Computed values

compound, space group, case, theory, result
NbPbCaNaO6, F-43m, -, TPSS, average electron effective mass 0.29 m_e
AgCs2SbF6, Fm-3m, with the lattice vectors of Cs2KSbF6, HSE06, calculated energy gap 3.64 eV